Q: What does r2SCAN+rVV10 give for TlPbI2Cl in Cmcm?
A: The theoretical band gap is 2.7 eV.

Task: estimate the DFT-HSE06 result for a chemically disordered alloy of Y0.25Sc0.75VO4 in I41/amd.
Answer: theoretical band gap 4.2 eV